DFT results

With DD-PBE0 on HSE06 geometries, we obtain for substitutional tantalum on the silicon site (TaSi) in zinc-blende Si$_{0.5}$Ge$_{0.5}$ (an ordered alloy, charge 0, spin 1/2, about D2d symmetry, nucleus: Ta with 4 Ge at 2.53 Å, part of the defect and with the most spin) (remark: transition-metal guests' couplings missed their lab check; much of the isotropic part may be the PAW potential's error; the PAW potential made test molecules' isotropic parts too large; the orbital term is left out, and may be large; the isotropic part lacks core polarization) an isotropic hyperfine coupling constant of ¹⁸¹Ta of -134 MHz.